1. CuGaMg3Y3Zn (P3), neutral carbon in an interstitial position (C_i), 27-atom cell: TM average DOS within approximately ±0.4 eV of the Fermi level 0.715 states/eV per atom
2. Hf3S2SeTe3 (R3), 2D slab, 1 layer: rVV10 average DOS within approximately ±0.2 eV of the Fermi level 0.233 states/eV per atom